Ag2SnSe2Te (space group Cmc2_1) by DFT (PBEsol) => shear modulus (Hill average) 12.64 GPa, Young's modulus (Hill average) 34.90 GPa, Poisson's ratio (Hill average) 0.381, longitudinal speed of sound in a polycrystal 3.312 km/s, transverse speed of sound in a polycrystal 1.454 km/s, elastic Debye temperature 159.6 K
LaCoPoO6 (space group P312) by PET-MAD-S 1.6 (machine-learned potential) => shear modulus (Hill average) 52.92 GPa, Young's modulus (Hill average) 140.6 GPa, elastic constant C11 239.9 GPa, elastic constant C12 119.0 GPa, elastic constant C13 96.17 GPa, elastic constant C33 161.8 GPa
MgHfF6 (space group Fm-3m) by PET-MAD-S 1.6+D3(BJ) (machine-learned potential) => shear modulus (Hill average) 40.39 GPa, Young's modulus (Hill average) 103.9 GPa, elastic constant C11 206.1 GPa, elastic constant C12 18.26 GPa, elastic constant C44 21.08 GPa, Poisson's ratio (Hill average) 0.286
FePdNi4 (space group F-43m) by MACE-MPA-0 (machine-learned potential) => shear modulus (Hill average) 80.89 GPa, Young's modulus (Hill average) 213.3 GPa, elastic constant C11 286.8 GPa, elastic constant C12 150.8 GPa, elastic constant C44 90.82 GPa, Poisson's ratio (Hill average) 0.319
PbPdPt2O6 (space group Cmmm) by MACE-MPA-0 (machine-learned potential) => shear modulus (Hill average) 50.29 GPa, Young's modulus (Hill average) 136.2 GPa, Poisson's ratio (Hill average) 0.354, longitudinal speed of sound in a polycrystal 4.641 km/s, transverse speed of sound in a polycrystal 2.208 km/s, elastic Debye temperature 315.5 K
Mg4AuIn (space group I422) by PET-OMat-S (machine-learned potential) => shear modulus (Hill average) 11.19 GPa, Young's modulus (Hill average) 31.24 GPa, elastic constant C11 56.74 GPa, elastic constant C12 50.78 GPa, elastic constant C13 36.39 GPa, elastic constant C33 89.64 GPa
Ca2PdSe (space group R-3m) by MACE-MPA-0 (machine-learned potential) => shear modulus (Hill average) 22.32 GPa, Young's modulus (Hill average) 57.03 GPa, elastic constant C11 71.37 GPa, elastic constant C12 23.85 GPa, elastic constant C13 32.17 GPa, elastic constant C33 65.84 GPa
NbPtGa (space group F-43m) by vdW-DF3-opt1 => shear modulus (Hill average) 67.73 GPa, Young's modulus (Hill average) 180.4 GPa, elastic constant C11 240.2 GPa, elastic constant C12 147.6 GPa, elastic constant C44 87.41 GPa
BaAu2SnTe2Se2 (space group C2) by MACE-MPA-0 (machine-learned potential) => shear modulus (Hill average) 6.32 GPa, Young's modulus (Hill average) 16.95 GPa, Poisson's ratio (Hill average) 0.340, longitudinal speed of sound in a polycrystal 1.996 km/s, transverse speed of sound in a polycrystal 0.982 km/s, elastic Debye temperature 101.7 K
KCdClBr2 (space group P2_1/m) by DFT (PBEsol) => shear modulus (Hill average) 6.66 GPa, Young's modulus (Hill average) 17.45 GPa, Poisson's ratio (Hill average) 0.310, longitudinal speed of sound in a polycrystal 2.518 km/s, transverse speed of sound in a polycrystal 1.321 km/s
Fr2Li2ZnCuPo4 (space group C222) by PET-MAD-S 1.6 (machine-learned potential) => shear modulus (Hill average) 15.76 GPa, Young's modulus (Hill average) 38.47 GPa, highest zone-centre vibration of the computed cell 354.3 cm⁻¹, energy of mixing from FrLiZnPo2 and FrLiCuPo2 in the I-4m2 structure -9.587 meV/atom, Poisson's ratio (Hill average) 0.221, longitudinal speed of sound in a polycrystal 2.503 km/s
CaY2Cu (space group P4/mmm) by SevenNet-0 (machine-learned potential) => shear modulus (Hill average) 11.68 GPa, Young's modulus (Hill average) 31.87 GPa, elastic constant C11 63.50 GPa, elastic constant C12 25.81 GPa, elastic constant C13 30.04 GPa, elastic constant C33 54.01 GPa
BaGa3Si (space group I4mm) by PET-MAD-S 1.6 (machine-learned potential) => shear modulus (Hill average) 26.90 GPa, Young's modulus (Hill average) 68.94 GPa, elastic constant C11 71.16 GPa, elastic constant C12 52.67 GPa, elastic constant C13 33.68 GPa, elastic constant C33 90.69 GPa
HfNiSi (space group I4/mmm) by MACE-MPA-0 (machine-learned potential) => shear modulus (Hill average) 85.35 GPa, Young's modulus (Hill average) 216.7 GPa, elastic constant C11 216.8 GPa, elastic constant C12 111.7 GPa, elastic constant C13 121.7 GPa, elastic constant C33 281.2 GPa
MgCu2PbTe4 (space group I-42m) by PET-OMat-S (machine-learned potential) => shear modulus (Hill average) 12.69 GPa, Young's modulus (Hill average) 34.49 GPa, elastic constant C11 50.85 GPa, elastic constant C12 34.45 GPa, elastic constant C13 35.29 GPa, elastic constant C33 53.53 GPa
Hg4Cd3Se2Te5 (space group R3m) by DFT (PBEsol) => shear modulus (Hill average) 13.88 GPa, Young's modulus (Hill average) 37.65 GPa, elastic constant C11 66.58 GPa, elastic constant C12 34.57 GPa, elastic constant C13 30.08 GPa, elastic constant C33 70.80 GPa
WMoPt4 (space group P4/mmm) by SevenNet-l3i5 (machine-learned potential) => shear modulus (Hill average) 54.05 GPa, Young's modulus (Hill average) 151.6 GPa, elastic constant C11 343.5 GPa, elastic constant C12 184.1 GPa, elastic constant C13 240.6 GPa, elastic constant C33 315.9 GPa
Sr3Sc4O9 (space group R3) by MACE-MPA-0 (machine-learned potential) => shear modulus (Hill average) 59.11 GPa, Young's modulus (Hill average) 152.4 GPa, elastic constant C11 228.1 GPa, elastic constant C12 91.17 GPa, elastic constant C13 48.28 GPa, elastic constant C33 255.4 GPa
B3N2As (space group C222) by PET-MAD-S 1.6 (machine-learned potential) => shear modulus (Hill average) 202.3 GPa, Young's modulus (Hill average) 477.6 GPa, Poisson's ratio (Hill average) 0.180, Vickers hardness (empirical estimate) 30.54 GPa, longitudinal speed of sound in a polycrystal 10.74 km/s, transverse speed of sound in a polycrystal 6.704 km/s
MgZrPdAg (space group F-43m) by SevenNet-0 (machine-learned potential) => shear modulus (Hill average) 21.20 GPa, Young's modulus (Hill average) 59.75 GPa, elastic constant C11 123.0 GPa, elastic constant C12 102.5 GPa, elastic constant C44 34.43 GPa, Poisson's ratio (Hill average) 0.409
Si3Ge2Sn (space group I-4m2) by PET-MAD-S 1.6 (machine-learned potential) => shear modulus (Hill average) 40.74 GPa, Young's modulus (Hill average) 102.6 GPa, elastic constant C11 130.9 GPa, elastic constant C12 33.09 GPa, elastic constant C13 49.58 GPa, elastic constant C33 111.5 GPa
TaZrV2N4 (space group Pmm2) by MACE-MPA-0 (machine-learned potential) => shear modulus (Hill average) 102.3 GPa, Young's modulus (Hill average) 275.0 GPa, Poisson's ratio (Hill average) 0.344, longitudinal speed of sound in a polycrystal 7.057 km/s, transverse speed of sound in a polycrystal 3.439 km/s, elastic Debye temperature 528.3 K
Rb2ScInI2Br4 (space group P-1) by PET-OMAD-S (machine-learned potential) => shear modulus (Hill average) 4.51 GPa, Young's modulus (Hill average) 12.17 GPa, highest zone-centre vibration of the computed cell 235.3 cm⁻¹, energy of mixing from Rb2ScInI6 and Rb2ScInBr6 in the R-3 structure -4.992 meV/atom, Poisson's ratio (Hill average) 0.349, longitudinal speed of sound in a polycrystal 2.209 km/s
Sc2Co3Ir (space group R-3m) by SevenNet-l3i5 (machine-learned potential) => shear modulus (Hill average) 45.77 GPa, Young's modulus (Hill average) 125.0 GPa, elastic constant C11 243.5 GPa, elastic constant C12 132.6 GPa, elastic constant C13 113.5 GPa, elastic constant C33 203.7 GPa
CsMg4P3 (space group P4/mmm) by MACE-MPA-0 (machine-learned potential) => shear modulus (Hill average) 21.26 GPa, Young's modulus (Hill average) 50.54 GPa, elastic constant C11 79.40 GPa, elastic constant C12 14.65 GPa, elastic constant C13 9.67 GPa, elastic constant C33 35.47 GPa
Hf3Ru2Ni (space group P4/mmm) by PET-OMat-S (machine-learned potential) => shear modulus (Hill average) 70.33 GPa, Young's modulus (Hill average) 186.1 GPa, elastic constant C11 301.5 GPa, elastic constant C12 106.3 GPa, elastic constant C13 129.0 GPa, elastic constant C33 250.5 GPa
Hf2Ti2CN3 (space group P3m1) by SevenNet-l3i5 (machine-learned potential) => shear modulus (Hill average) 118.4 GPa, Young's modulus (Hill average) 305.1 GPa, elastic constant C11 423.6 GPa, elastic constant C12 163.8 GPa, elastic constant C13 125.6 GPa, elastic constant C33 480.4 GPa
CaLu2Ru (space group P4/mmm) by PET-OMat-S (machine-learned potential) => shear modulus (Hill average) 25.91 GPa, Young's modulus (Hill average) 65.96 GPa, elastic constant C11 130.3 GPa, elastic constant C12 19.38 GPa, elastic constant C13 25.11 GPa, elastic constant C33 59.95 GPa
SnPb3SSe3 (space group Pmm2) by DFT (PBEsol) => shear modulus (Hill average) 26.07 GPa, Young's modulus (Hill average) 66.73 GPa, highest zone-centre vibration of the computed cell 187.2 cm⁻¹, Poisson's ratio (Hill average) 0.280, longitudinal speed of sound in a polycrystal 3.339 km/s, transverse speed of sound in a polycrystal 1.845 km/s
Cs4AuCuAs2 (space group C2/m) by PET-MAD-S 1.6 (machine-learned potential) => shear modulus (Hill average) 7.05 GPa, Young's modulus (Hill average) 18.58 GPa, Poisson's ratio (Hill average) 0.318, longitudinal speed of sound in a polycrystal 2.205 km/s, transverse speed of sound in a polycrystal 1.139 km/s, elastic Debye temperature 115.0 K
TiRh2Pd (space group P4/mmm) by PET-OMAD-S (machine-learned potential) => shear modulus (Hill average) 121.1 GPa, Young's modulus (Hill average) 308.6 GPa, elastic constant C11 341.0 GPa, elastic constant C12 168.9 GPa, elastic constant C13 174.8 GPa, elastic constant C33 333.6 GPa
YScZn6 (space group P4/mmm) by MACE-MPA-0 (machine-learned potential) => shear modulus (Hill average) 33.43 GPa, Young's modulus (Hill average) 86.75 GPa, elastic constant C11 124.3 GPa, elastic constant C12 37.37 GPa, elastic constant C13 54.24 GPa, elastic constant C33 102.7 GPa